Simulation summary

Crystal & Symmetry & System & Functional & Remark & Result \\
\hline
t-zirconia & - & C_O, under the most favourable growth conditions for the dopant, Δμ_C = 0 eV and Δμ_O = -4.58 eV relative to the elemental phases & r2SCAN with HSE06 band edges & an unsure finite-size correction; not checked against measurements & energy of formation for net charge +6 with the electron chemical potential at the VBM -16.44 eV; energy of defect formation with the Fermi level at the gap centre 0.68 eV \\
B-tantalum pentoxide & - & La_Ta, under the most favourable growth conditions for the dopant, Δμ_La = -9.36 eV and Δμ_Ta = -8.07 eV relative to the elemental phases & r2SCAN with HSE06 band edges & not converged with the cell's size; not checked against measurements & energy of formation for net charge +4 with the electron chemical potential at the VBM 1.63 eV; energy of formation for net charge +3 with the electron chemical potential at the VBM 2.96 eV; energy of formation for net charge +2 with the electron chemical potential at the VBM 2.85 eV; energy of formation for net charge +1 with the electron chemical potential at the VBM 4.26 eV; energy of formation for net charge 0 with the electron chemical potential at the VBM 5.14 eV; energy of formation for net charge -1 with the electron chemical potential at the VBM 7.07 eV \\
hexagonal molybdenum disilicide & - & H_Si, under the most favourable growth conditions for the dopant, Δμ_H = -0.71 eV and Δμ_Si = -0.49 eV relative to the elemental phases & r2SCAN with HSE06 band edges + a hydrogenic model with r2SCAN's band mass & an unsure finite-size correction; not checked against measurements & energy of formation for net charge -1 with the electron chemical potential at the VBM 1.53 eV; energy of formation for net charge -2 with the electron chemical potential at the VBM 1.54 eV \\
3C-silicon carbide & - & P_Si, under the most favourable growth conditions for the dopant, Δμ_P = 0 eV and Δμ_Si = -0.59 eV relative to the elemental phases & r2SCAN with HSE06 band edges + a hydrogenic model with r2SCAN's band mass & not checked against measurements & energy of formation for net charge 0 with the electron chemical potential at the VBM 0.79 eV \\
alpha-alumina & - & Mo_i, chemical potentials referenced to the elemental phases & HSE06 hybrid DFT & a lower state may be missing; an unsure finite-size correction; a hybrid suits this metal reservoir poorly; not checked against measurements & energy of formation for net charge +6 with the electron chemical potential at the VBM -7.81 eV \\
zinc-blende gallium arsenide & - & Nb_Ga, under the most favourable growth conditions for the dopant, Δμ_Nb = -1.35 eV and Δμ_Ga = -0.67 eV relative to the elemental phases & r2SCAN with HSE06 band edges & not checked against measurements & energy of formation for net charge +2 with the electron chemical potential at the VBM 2.12 eV; energy of formation for net charge +1 with the electron chemical potential at the VBM 2.07 eV; energy of formation for net charge 0 with the electron chemical potential at the VBM 2.37 eV; energy of formation for net charge -1 with the electron chemical potential at the VBM 4.05 eV; energy of formation for net charge -2 with the electron chemical potential at the VBM 6.06 eV; energy of defect formation with the Fermi level at the gap centre 2.37 eV \\
anosovite-type tantalum(V) nitride & - & Cu_Ta, 8f position, 6-fold N coordination at mean distance 2.09 Å, chemical potentials vs the elements: Cu 0 eV, Ta -1.68 eV & r2SCAN with HSE06 band edges & not checked against measurements & energy of formation for net charge -4 with the electron chemical potential at the VBM 11.81 eV; energy of defect formation with the Fermi level at the gap centre 6.01 eV \\
ordered Sc0.125Al0.875N & #8 & P_Al, ordered alloy, lattice site 2a, coordination shell N ×4 at avg. 1.91 Å, best-case growth for forming this defect, Δμ(P) = -0.12 eV, Δμ(Al) = -2.17 eV w.r.t. the pure elements & r2SCAN with HSE06 band edges & the host itself is unstable; the chemical potentials are unsure; not checked against measurements & energy of formation for net charge +2 with the electron chemical potential at the VBM -4.34 eV; energy of formation for net charge +1 with the electron chemical potential at the VBM -0.07 eV; energy of formation for net charge 0 with the electron chemical potential at the VBM 3.19 eV; energy of formation for net charge -1 with the electron chemical potential at the VBM 7.53 eV; energy of formation for net charge -2 with the electron chemical potential at the VBM 12.07 eV; energy of defect formation with the Fermi level at the gap centre 1.01 eV \\
wurtzite gallium nitride & #186 & W_Ga, under the most favourable growth conditions for the dopant, Δμ_W = 0 eV and Δμ_Ga = -0.27 eV relative to the elemental phases & r2SCAN with HSE06 band edges & an unsure finite-size correction; not checked against measurements & energy of formation for net charge +3 with the electron chemical potential at the VBM -2.85 eV \\
monoclinic hafnium oxide & - & W_Hf, chemical potentials referenced to the elemental phases & HSE06 hybrid DFT & a hybrid suits this metal reservoir poorly; not checked against measurements & energy of formation for net charge -2 with the electron chemical potential at the VBM 16.90 eV \\
InAl7N8 & Cm & interstitial Ru, an ordered alloy, with chemical potentials relative to the elements of -0.97 eV for Ru & r2SCAN with HSE06 band edges & a lower state may be missing; not converged with the cell's size; not checked against measurements & energy of formation for net charge +1 with the electron chemical potential at the VBM 5.66 eV; energy of formation for net charge -1 with the electron chemical potential at the VBM 12.52 eV; energy of formation for net charge -2 with the electron chemical potential at the VBM 16.98 eV \\
zinc-blende InP & F-43m & Te on P's site, in the growth that favours it most, with chemical potentials relative to the elements of -0.88 eV for Te and -0.71 eV for P & r2SCAN+rVV10 with HSE06 band edges & not checked against measurements & energy of formation for net charge +1 with the electron chemical potential at the VBM -0.59 eV; energy of defect formation with the Fermi level at the gap centre 0.12 eV \\
alpha-silicon nitride & - & Bi_Si, Wyckoff 6c, CN = 4 (N), d_avg = 1.74 Å, growth conditions minimizing the formation energy, with μ_Bi − μ_Bi(element) = 0 eV and μ_Si − μ_Si(element) = -1.6 eV & r2SCAN with HSE06 band edges & not converged with the cell's size; not checked against measurements & energy of formation for net charge +1 with the electron chemical potential at the VBM 4.58 eV; energy of formation for net charge -1 with the electron chemical potential at the VBM 8.72 eV; energy of formation for net charge -2 with the electron chemical potential at the VBM 14.26 eV; energy of defect formation with the Fermi level at the gap centre 5.66 eV \\
monoclinic gallium oxide & - & Re_Ga, at the 4i position with 6 O nearest neighbours, average bond length 2.00 Å, under the growth conditions giving the lowest formation energy, Δμ(Re) = 0 eV, Δμ(Ga) = -1.52 eV vs. the elemental references & r2SCAN with HSE06 band edges & not checked against measurements & energy of formation for net charge +2 with the electron chemical potential at the VBM -3.84 eV; energy of formation for net charge +1 with the electron chemical potential at the VBM -2.03 eV; energy of defect formation with the Fermi level at the gap centre 0.07 eV \\
zinc-blende gallium antimonide & #216 & Ru_Ga, under the most favourable growth conditions for the dopant, Δμ_Ru = -0.71 eV and Δμ_Ga = -0.33 eV relative to the elemental phases & r2SCAN+rVV10 with HSE06 band edges & an unsure finite-size correction; the defect may not keep this charge in a larger cell; not checked against measurements & energy of formation for net charge -2 with the electron chemical potential at the VBM 4.17 eV; energy of formation for net charge -3 with the electron chemical potential at the VBM 5.69 eV \\
rhombohedral YOF & R-3m & interstitial Ti, in the growth that favours it most, with chemical potentials relative to the elements of 0 eV for Ti & r2SCAN with HSE06 band edges & a lower state may be missing; not checked against measurements & energy of formation for net charge +2 with the electron chemical potential at the VBM -5.60 eV; energy of formation for net charge +1 with the electron chemical potential at the VBM -0.70 eV; energy of formation for net charge 0 with the electron chemical potential at the VBM 4.47 eV; energy of defect formation with the Fermi level at the gap centre 1.04 eV \\
2H-WSe2 & P63/mmc & vanadium (V, which isn't a vacancy) on W's site, with the pure elements as reservoirs & HSE06 hybrid DFT & not converged with the cell's size; a hybrid suits this metal reservoir poorly; not checked against measurements & energy of formation for net charge 0 with the electron chemical potential at the VBM -0.36 eV \\
cubic aluminum arsenide & - & Ru_i, under the most favourable growth conditions for the dopant, Δμ_Ru = -0.6 eV relative to the elemental phase & r2SCAN with HSE06 band edges & a lower state may be missing; not checked against measurements & energy of formation for net charge +2 with the electron chemical potential at the VBM 1.21 eV; energy of formation for net charge +1 with the electron chemical potential at the VBM 1.81 eV; energy of formation for net charge 0 with the electron chemical potential at the VBM 2.85 eV; energy of formation for net charge -1 with the electron chemical potential at the VBM 5.18 eV; energy of formation for net charge -2 with the electron chemical potential at the VBM 7.08 eV; energy of defect formation with the Fermi level at the gap centre 2.85 eV \\
ordered Hf0.5Zr0.5O2 & #2 & Na_Hf, atomically ordered alloy, growth limit most favourable to defect formation, sodium and hafnium chemical potentials of -2.29 and -9.21 eV, respectively, measured from the elements & r2SCAN with HSE06 band edges & not checked against measurements & energy of formation for net charge -1 with the electron chemical potential at the VBM 5.99 eV; energy of formation for net charge -3 with the electron chemical potential at the VBM 8.95 eV; energy of defect formation with the Fermi level at the gap centre 0.89 eV \\
zinc telluride & #216 & W_i, under the most favourable growth conditions for the dopant, Δμ_W = 0 eV relative to the elemental phase & r2SCAN+rVV10 with HSE06 band edges & a lower state may be missing; not checked against measurements & energy of formation for net charge +2 with the electron chemical potential at the VBM 3.50 eV; energy of formation for net charge +1 with the electron chemical potential at the VBM 4.29 eV; energy of formation for net charge 0 with the electron chemical potential at the VBM 5.66 eV; energy of formation for net charge -1 with the electron chemical potential at the VBM 8.09 eV; energy of formation for net charge -2 with the electron chemical potential at the VBM 9.88 eV; energy of formation for net charge -3 with the electron chemical potential at the VBM 12.46 eV \\
α-SnO & P4/nmm & Ba on Sn's site, in the growth that favours it most, with chemical potentials relative to the elements of -3.98 eV for Ba and 0 eV for Sn & r2SCAN+rVV10 with HSE06 band edges & an unsure finite-size correction; not converged with the cell's size; not checked against measurements & energy of formation for net charge 0 with the electron chemical potential at the VBM 1.08 eV; energy of defect formation with the Fermi level at the gap centre 1.08 eV \\
2H-tungsten disulfide & #194 & Mn_W, under the most favourable growth conditions for the dopant, Δμ_Mn = -2.13 eV and Δμ_W = -2.34 eV relative to the elemental phases & r2SCAN+rVV10 with HSE06 band edges & a lower state may be missing; the defect may not keep this charge in a larger cell; not checked against measurements & energy of formation for net charge -3 with the electron chemical potential at the VBM 6.13 eV \\
B4C & Cm & F on C's site, on the 2a site with 4 B neighbours at a mean 1.56 Å, in the growth that favours it most, with chemical potentials relative to the elements of -4 eV for F and -0.55 eV for C & r2SCAN with HSE06 band edges & an unsure finite-size correction; not checked against measurements & energy of formation for net charge +3 with the electron chemical potential at the VBM 2.83 eV \\
α-beryllium oxide & - & Y_Be, chemical potentials referenced to the elemental phases & HSE06 hybrid DFT & a hybrid suits this metal reservoir poorly; not checked against measurements & energy of formation for net charge -3 with the electron chemical potential at the VBM 32.08 eV \\